Compound & Symmetry & Functional & Distance to the next valence band [eV] \\
\hline
Ag$_2$Cd(CO$_3$)$_2$ & R$\bar{3}$ & r2SCAN & 0.08 \\
C$_{10}$H$_{18}$P$_2$Pb & C2/c & r2SCAN+rVV10 & 0.13 \\
RbLiBaCl$_4$ & P2$_1$/m & r2SCAN+rVV10 & 0.00 \\
Sr2PtTeO6 & C2/m & r2SCAN & 0.48 \\
HgGeWO$_6$ & P312 & r2SCAN & 0.49 \\
RhFr3Cl6 & C2/m & r2SCAN+rVV10 & 0.00 \\
La$_3$YSc$_4$O$_{12}$ & Pm & r2SCAN & 0.00 \\
CsAg$_2$PSe$_4$ & I222 & r2SCAN+rVV10 & 0.85 \\
MgBeS$_2$ & Cm & r2SCAN & 0.12 \\
Cs$_4$YF$_7$ & C2/m & r2SCAN & 0.00 \\
Ag$_2$HgSiSe$_3$S & Cm & r2SCAN+rVV10 & 0.22 \\
Rb$_2$Bi$_2$Ga$_2$O$_7$ & P$\bar{3}$m1 & r2SCAN & 0.00 \\
NdH2I & R-3m & r2SCAN+rVV10 & 0.96 \\
Ba$_3$Sn$_2$P$_4$ & P2$_1$/c & r2SCAN+rVV10 & 0.00 \\
CaHfO$_3$ & R$\bar{3}$c & r2SCAN & 0.22 \\
CsAuI$_6$ & P$\bar{1}$ & r2SCAN+rVV10 & 0.14 \\
SrSn$_4$Se$_5$ & Immm & r2SCAN+rVV10 & 0.69 \\
MoFe$_2$P$_{12}$ & Pbcn & r2SCAN & 0.00 \\
Ba$_2$Zr$_3$O$_8$ & C2/m & r2SCAN & 0.00 \\
SrY2O4 & Cmcm & r2SCAN & 0.04 \\
Rb$_4$CaCd$_3$Cl$_{12}$ & Im$\bar{3}$m & r2SCAN+rVV10 & 0.24 \\
ErSm2K3O6 & C2/m & r2SCAN & 0.00 \\
ZrTiO4 & P21/c & r2SCAN & 0.47 \\
Na$_2$Ca$_3$Si$_3$O$_{10}$ & C2/c & r2SCAN & 0.00 \\
Sr$_2$ScGaS$_5$ & Cmc2$_1$ & r2SCAN & 0.00 \\
Zr$_2$ON$_2$ & C2/m & r2SCAN & 0.03 \\
Rb$_2$PbZr$_3$O$_8$ & R3m & r2SCAN & 0.22 \\
La$_2$Ti$_2$O$_7$ & P2$_1$ & r2SCAN & 0.00 \\
α-Li$_3$BO$_3$ & - & r2SCAN & 0.03 \\
AuTaS3 & Pnma & r2SCAN & 0.00 \\
KTlSO$_4$ & P2$_1$/m & r2SCAN & 0.00 \\
Rb$_2$Sr(CO$_3$)$_2$ & R$\bar{3}$m & r2SCAN & 0.03 \\